First-principles data

HfCl2Br2 in P2/c, La substituting for Hf, 1 in 6
functional: DSH
theoretical widest gap near the Fermi level: 2.836 eV
theoretical gap between filled and empty levels: 2.613 eV
net spin moment of the cell: 1 μB
largest spin moment on one atom: 0.496 μB

Rb₂PtH₄ in P4₂/mnm, tetragonal, point defect V_Pt⁰, 56-atom cell
functional: DSH
theoretical widest gap near the Fermi level: 4.972 eV
theoretical gap between filled and empty levels: 4.972 eV